First-principles data

tetragonal GeSi2 (I-4m2) (uniaxial [001] strain of -2%) was studied in GFN1-xTB (tight binding) (remark: without LO-TO splitting), where its maximum zone-center phonon frequency (no LO-TO splitting) equals 439 cm^-1.